Calculated properties

formula, symmetry, case, method, remark, top zone-centre optical mode [cm-1]
Mg₄ZnCdAs₄, "Cm, no. 8", -, PBEsol, without LO-TO splitting, 279
Ta₅MoN₆, "Imm2, no. 44", -, PET-MAD-S 1.6 (machine-learned potential), without LO-TO splitting, 763
AlB₃P₂As₂, "P3m1, no. 156", "(0001) biaxial strain, ε = +1%", PET-OMat-S (machine-learned potential), without LO-TO splitting, 726
GaAlPAs, "R3m, no. 160", uniaxially strained by -1% along [0001], GFN1-xTB (tight binding), without LO-TO splitting, 395
CaAl₂Se₄, "Cccm, no. 66", -, PBEsol, without LO-TO splitting, 425
Ba₃Sc₄O₉, "R3̄m, no. 166", -, PBEsol, without LO-TO splitting, 723
AgAuCu₂Sn₈, "I4/mmm, no. 139", -, SevenNet-l3i5 (machine-learned potential), without LO-TO splitting, 121
CsRbZn₂Bi₂, "P4mm, no. 99", -, PBEsol, without LO-TO splitting, 150
VWSe₂Te₂, "P3m1, no. 156", -, r2SCAN+rVV10, without LO-TO splitting, 334
BaCaS₂, "P6₃/mmc, no. 194", -, r2SCAN, without LO-TO splitting, 312
Sr₂Ca₂Bi₂S, "I4/mmm, no. 139", uniaxially strained by -3% along [001], PET-MAD-S 1.6 (machine-learned potential), without LO-TO splitting, 373
HfMoS₂Te₂, "P6̄m2, no. 187", -, LDA, without LO-TO splitting, 367
In4C3, R-3m, -, r2SCAN, without LO-TO splitting, 543
Zr4Ti4SiGe3, I4mm, -, r2SCAN, without LO-TO splitting, 346
Hg₃ZnS₂Te₂, "Pmm2, no. 25", "(001) biaxial strain, ε = +2.4%", Stillinger-Weber (force field), without LO-TO splitting, 396
ZnZrF₆, "R3̄, no. 148", -, PBEsol, without LO-TO splitting, 650